DFT results

* Y2GaSi2 (C2/m): DFT-LDA atomic volume 19.3 Å^3/atom
* monoclinic BiAlS$_2$ (P2/c, monoclinic): r2SCAN meta-GGA atomic volume 22.0 Å^3/atom
* hexagonal Al$_2$AuAgO$_4$ (P$\bar{6}$m2, hexagonal), under 2.5 GPa pressure: PET-MAD-S 1.6 (machine-learned potential) atomic volume 10.9 Å^3/atom
* monoclinic Hf$_2$GeS$_4$Se$_2$ (Cm, monoclinic), uniaxial [010] strain of -1%: vdW-DF atomic volume 25.5 Å^3/atom